DFT results

diamond cubic Si (Fd-3m), ruthenium interstitial (Ru_i), charge 0, spin 1, about Td symmetry, nucleus: Ru with 10 Si at 2.43 to 2.74 Å, part of the defect and with the most spin; DD-PBE0 on HSE06 geometries; Voronoi spin population of the atom 0.932 electrons
hydroxylated β-Ga2O3(010), with 5.8 terminal OH and 5.8 bridging OH per nm², after replacing 0.7 OH per nm² by Br, reaction OH(surface) + 1/2 Br2(g) → Br(surface) + 1/2 O2(g) + 1/2 H2(g), 1.37 nm² cell; rev-vdW-DF2//r2SCAN+rVV10 (remark: not checked against measurements); average reaction energy from zero to this coverage 1.33 eV
C54 TiSi2(001) homojunction with 6.8 H at./nm² at the interface, listed from the bottom up, close-packed rows parallel, with a the shortest axis and c the longest; DFT-PBEsol (remark: the same calculation in r2SCAN missed its lab check; an idealized interface); W_sep,min 3.68 J/m^2
gaseous InMe3(thf)⁺, doublet, cation of: trimethyl(tetrahydrofuran)indium; ωB97X-D3(BJ); energy of zero-point vibrations 6.117 eV